Calculated properties

| Compound | Space group | Case | Theory | Result |
|---|---|---|---|---|
| Eu2PtCuAl4 | Amm2, no. 38 | - | DFT (r2SCAN) | K0 62 GPa |
| MgRuCo2C | P4/mmm, no. 123 | +3% equibiaxial strain in (001) | DFT-PBEsol | (001) out-of-plane strain -1.154 % |